According to r2SCAN+rVV10, a full inhibitor layer of HCOOH (bound by HCOOH → CHO2* + ½ H2) on bare Ru(0001) (1.57 nm² cell, 7.6 molecules per nm²) has a largest opening diameter after removal of the most weakly bound molecule of 2.2 Å, a vdW surface coverage fraction of 0.96, a diameter of the largest opening between the molecules of 1.5 Å and a mean z_top of the molecules above the surface of 3.7 Å.